DFT results

1. SrCaHfIrO6 in #82: GGA-PBE (remark: doubtful: it includes the strain energy of another functional's geometry) E_form -2.5 eV/atom
2. SiIn in #216: GGA-PBE E_form 0.5 eV/atom
3. Ba2TiSnO6 in #123: GGA-PBEsol E_form -2.7 eV/atom
4. MoReP2Br2 in #187: PBE+D3(BJ) E_form -0.1 eV/atom
5. WMo3S6Se2 in #25: r2SCAN+D3(BJ) E_form -1.0 eV/atom
6. GeBi2Te4, nanosheet: vdW-DF-C09 E_form -0.1 eV/atom
7. Mg2Mn2As in #42: GGA-PBE E_form 0.1 eV/atom
8. NaLiFe2F6 in #38: DFT-LDA (remark: doubtful: it includes the strain energy of another functional's geometry) E_form -2.6 eV/atom
9. AuIn8Sb in #21: SevenNet-l3i5 (machine-learned potential) E_form -0.1 eV/atom
10. Sn2Si3 in #160: MS2 (remark: doubtful: it includes the strain energy of another functional's geometry) E_form 0.2 eV/atom
11. HfSi4Ge5 in #8: TPSS (remark: doubtful: it includes the strain energy of another functional's geometry) E_form 0.2 eV/atom
12. HfVO4 in #65: LAK (remark: doubtful: it includes the strain energy of another functional's geometry) E_form -3.3 eV/atom
13. SiBC in #187: rev-vdW-DF2 (remark: doubtful: it includes the strain energy of another functional's geometry) E_form 0.4 eV/atom
14. gamma-Li3VO4: r²SCAN E_form -2.6 eV/atom
15. TiSi3C4 in P3m1: TPSS (remark: doubtful: it includes the strain energy of another functional's geometry) E_form -0.3 eV/atom
16. GaNbC2 in P63mc: MACE-MPA-0+D3(BJ) (machine-learned potential) E_form 0.4 eV/atom